Calculated properties

C_i point defect near the SiO₂-on-Si₃N₄ interface, 1.3 Å into the amorphous SiO2 from interface 2, bonded to 1 N + 1 O + 1 Si at charge +2, bonded to 1 O + 2 Si at charge -2, Fermi level at the VBM of amorphous Si3N4, against graphite by HISS (remark: one site in one model; its depth differs with its charge; not checked against measurements) -> formation energy (charge +2) 2.11 eV, formation energy (charge +1) 2.92 eV
V_O near the a-ZrO₂/a-SiO₂ interface, at a depth of 4.1 Å in amorphous SiO₂ from interface 2, 2-fold coordinated by Si, E_F = E_VBM of a-ZrO₂, relative to molecular O₂ by DFT (r2SCAN) (remark: one site in one model; not checked against measurements) -> formation energy (charge +1) 5.10 eV, formation energy (charge 0) 5.73 eV
O_i in a-In-Ga-Zn-O (In:Ga:Zn = 2:1:2), where the defect of charge 0 is a peroxide species, first O coordinated to Ga at 1.88 Å and In at 2.24 Å, second to In at 2.19 and 2.24 Å, E_F at the bottom of the conduction band, with respect to 1/2 O₂ by DFT (r2SCAN) (remark: a learned potential made the glass; not checked against measurements, and a related check on crystals missed; a single hole may be bound too weakly; one site in one model; includes a lasting rearrangement of the glass; a lower form of another sort isn't counted) -> formation energy (charge -1) 0.42 eV
Sn-on-Ga substitutional defect near the amorphous HfO₂/amorphous InGa₃Zn₂O₈ heterointerface, 2.6 Å into the amorphous InGa3Zn2O8 from interface 1, at a site bonded to 4 O, Fermi level at the VBM of amorphous InGa3Zn2O8, against grey Sn and α-Ga by hybrid DFT (HSE06) (remark: one site in one model; a hybrid's energy for a metal is a doubtful reference; not checked against measurements) -> formation energy (charge +1) -0.87 eV
interstitial H near the interface of amorphous Al2O3 on SnO(001), 0.2 Å into the SnO from interface 1, bonded to 1 O at charge +1, bonded to 1 Sn at charge -1, Fermi level at the VBM of SnO, against H2 molecules by HSE06+D3(BJ) (remark: one site in one model; not checked against measurements) -> formation energy (charge +1) -0.18 eV, formation energy (charge 0) 1.57 eV, formation energy (charge -1) 1.13 eV
CH₂CHCH on the Al-precovered (11.9 atoms nm⁻²), Al/Rh-terminated RhAl(110) surface, in-plane cell area 1.01 nm² by r2SCAN+rVV10//rev-vdW-DF2 (remark: the same calculation in rev-vdW-DF2 missed its lab check on clean surfaces) -> formation energy (against CH4(g) and H2(g)) 2.94 eV, change in adsorption energy from the clean surface (positive if weaker) -0.51 eV
interstitial O near the interface of HfSiO4 on Si(001), 0.8 Å into the Si from interface 2, the lower (001) face of Si against HfSiO4, bonded to 2 Si at charge 0, bonded to 1 Hf + 1 Si at charge -2, Fermi level at the VBM of Si, against O2 molecules by DFT (r2SCAN) (remark: one site in one model; not checked against measurements) -> formation energy (charge 0) -3.66 eV
Mo₂N(001) slab (β phase, Mo/N termination) with MoP(PF₃)₂ adsorbed by RPBE//rev-vdW-DF2 (remark: the same calculation in rev-vdW-DF2 missed its lab check) -> formation energy (against Mo(s), HF(g), PH3(g) and H2(g)) -4.10 eV
Al(C2H5)(CH3O) adsorbed on Al-terminated D023-ZrAl3(110) by optB88-vdW//rev-vdW-DF2 (remark: the same calculation in rev-vdW-DF2 missed its lab check) -> formation energy (against Al(s), CH4(g), H2O(g) and H2(g)) -0.16 eV
Ni(CH2CHCH2)Cp adsorbed on Al/Ni-terminated NiAl(110) precovered with 10.7 H per nm², in-plane cell area 0.94 nm² by RPBE//rev-vdW-DF2 (remark: the same calculation in rev-vdW-DF2 missed its lab check on clean surfaces) -> formation energy (against Ni(CH2CHCH2)Cp(g)) 0.23 eV, change in adsorption energy from the clean surface (positive if weaker) 0.06 eV
interstitial Cl in amorphous In2O3, at a site where it rests at charge -1 as a chloride ion, with Cl bonded to In at 2.48 Å, In at 2.82 Å, Fermi level at the conduction band minimum, against ½Cl2 by HSE06 (relaxed in HSE06) (remark: a learned potential made the glass; not checked against measurements; one site in one model) -> formation energy (charge -1) -1.15 eV
substitutional Cl on the O site in amorphous Ga-Zn-O (Ga:Zn = 5:1), O site, d(Ga–O) = 1.85, 1.85, 1.89 Å in the defect-free cell, E_F = E_CBM, chemical potentials from ½Cl₂ and ½O₂ by DFT (r2SCAN) (remark: a learned potential made the glass; not checked against measurements; one site in one model; the ion has left its site, so it's more like an interstitial near a neutral vacancy) -> formation energy (charge -1) 3.34 eV